Mg₃Ni₂PdGa₃ (space group P6̄, hexagonal) / vdW-DF / calculated Eg: 0.00 eV
Ca₅In₄Al (space group P4/mmm, tetragonal) / PBEsol / formation enthalpy: -0.45 eV/atom